DFT results

RuSi2Zr (Cmcm, #63), (1 3 2) facet | r²SCAN | work function: 4.30 eV
BaBi3IO4Se (Pmn21, #31), gap: own, wavelength: 248, period: 100, width: 30, height: 150 | Meep, on r2SCAN with the gap of VASP's r2SCAN | wire-grid extinction ratio (ER) at λ = 248 nm: 38.1 dB | pass-axis transmittance of the wire grid at 248 nm: 44 %
Ga3N16P3Si6 (P1, #1) | r²SCAN | net magnetization: 0.00 Bohr magnetons per atom
GaAlF4 (Cc) | an optimally tuned hybrid (PBE-based, with a spin-orbit correction) | calculated band gap indirectness (E_dir − Eg) from the optimally tuned hybrid: 0.59 eV
TaOBr2 (C2/m) | vdW-DF-cx | volume per atom: 22.8 Å3/atom
macedonite (O3PbTi) | HSE06 | calculated min. direct gap: 3.96 eV | calculated SOC-corrected band gap: 3.19 eV | volumetric mass density: 7.41 g/cm³ | energy above the convex hull of competing phases: -15 meV per atom; vs observed: density = 7.94 g/cm³
Li2Ti3Pd2AuIn3 (I-4m2), (103) surface | r²SCAN | E_surf: 1.45 J m⁻²
ordered Sb2Se2.5S0.5 (R3m, #160) | r2SCAN+rVV10 | enthalpy of formation: -0.26 eV atom⁻¹